According to rVV10, PtZrSe3Te in P3m1, #156 has a bulk elastic modulus of 40 GPa. According to r2SCAN meta-GGA, MgLa2SiO6 in C2/m, #12 (remark: without LO-TO splitting) has a highest Γ-point phonon frequency of 772 cm^-1. At the r2SCAN meta-GGA level, Ta4Cr3 in P6/mmm, #191 (+3.6% [0001] uniaxial strain, lateral dimensions fixed) (remark: without LO-TO splitting) shows a highest Γ-point phonon frequency of 294 cm^-1. At the DFT (PBEsol) level, HfZrGeP in R3m shows an electrical resistivity at 300 K of 57.4 uOhm cm.